## HgCu2GeSe2S2 (No. 42), n-type conduction
r²SCAN + SOC results
remark: The undoped crystal's own electrons and holes change the coefficient by 10 μV/K or more up to 10¹⁸ per cm³ at 600 K and up to 10¹⁹ at 900 K, and the second set's often at heavier doping and lower temperature too. Those values hang on the gap, and on giving electrons and holes the same relaxation time. r2SCAN usually makes a gap too narrow. HSE06 gives these bands a gap of 0.81 eV
peak τ-scaled power factor σS²/τ at 300 K under the constraint abs(S) ≥ 100 μV K⁻¹: 1.0 ×10¹⁰ W/(m K² s)
peak τ-scaled power factor σS²/τ at 600 K under the constraint abs(S) ≥ 100 μV K⁻¹: 5.7 ×10¹⁰ W/(m K² s)

## ScBiO4 (No. 65), n-type conduction
HSE06 + SOC results
peak τ-scaled power factor σS²/τ at 600 K under the constraint abs(S) ≥ 100 μV K⁻¹: 6.3 ×10¹⁰ W/(m K² s)
peak τ-scaled power factor σS²/τ at 900 K under the constraint abs(S) ≥ 100 μV K⁻¹: 12 ×10¹⁰ W/(m K² s)

## Ca3P3N7 (No. 13), n-type conduction
r²SCAN + SOC results
peak τ-scaled power factor σS²/τ at 300 K under the constraint abs(S) ≥ 100 μV K⁻¹: 9.3 ×10¹⁰ W/(m K² s)

## ordered Mg0.25Cd0.75Se (No. 215), n-type conduction
HSE06 + SOC results
maximum PF/τ at 300 K: 1.5 ×10¹⁰ W/(m K² s)
maximum PF/τ at 600 K: 4.2 ×10¹⁰ W/(m K² s)
maximum PF/τ at 900 K: 7.5 ×10¹⁰ W/(m K² s)